[DFT (PBEsol)] Co4ZrMg (F-43m): formation energy = -0.24 eV atom⁻¹
[DFT (r2SCAN)] GaTaO2 (P21/m): formation energy = -2.15 eV atom⁻¹
[r²SCAN+U+rVV10] SnSe2O6 (P-3): formation energy = -1.18 eV atom⁻¹
[DFT (r2SCAN)] ZnHf2O5 (Pnma): formation energy = -3.17 eV atom⁻¹
[DFT (r2SCAN)] V4Ti8ZnLi4N17 (I4/m): formation energy = -1.41 eV atom⁻¹
[r²SCAN+U+rVV10] V2SnO5 (C2/c): formation energy = -2.29 eV atom⁻¹
[r²SCAN+U+rVV10] VBi2O4 (C2/c): formation energy = -1.68 eV atom⁻¹
[r²SCAN+U] Ni2CoO3 (P63/mmc): formation energy = -1.20 eV atom⁻¹
[DFT-LDA] CdGa6GeAs8 (F-43m): formation energy = -0.21 eV atom⁻¹
[DFT (r2SCAN)] MgDy2S4 (Cmc21): formation energy = -2.18 eV atom⁻¹
[DFT (r2SCAN)] Ti5Ge4 (Pnma): formation energy = -0.74 eV atom⁻¹
[DFT (r2SCAN)] Ni3Mn2Si3 (P63/mmc): formation energy = -0.43 eV atom⁻¹
[DFT (r2SCAN)] Cu3Si3B2 (P-1): formation energy = 0.02 eV atom⁻¹
[DFT (r2SCAN)] In3N (Cmc21): formation energy = 0.16 eV atom⁻¹
[DFT (r2SCAN)] Ru2SrS5 (P21): formation energy = -0.89 eV atom⁻¹
[DFT (r2SCAN)] Mo2ZnO5 (Cc): formation energy = -1.89 eV atom⁻¹